Formula & Case & Functional & Remark & Direct multiphonon capture cross-section at 300 K (electron capture at charge +1) [cm²] \\
\hline
baddeleyite-type HfO2 & As on the Hf site (As_Hf), net spin 0 μB at charge +1 and 1 μB at charge 0 & DD-r²SCAN + one-dimensional multiphonon theory with HSE06 coupling & one charge is never the lowest (negative U); from an extrapolated curve; other routes probably dominate; depends on where the coupling is taken; such values missed their lab check badly, and real capture can be far faster & 4.5e-17 \\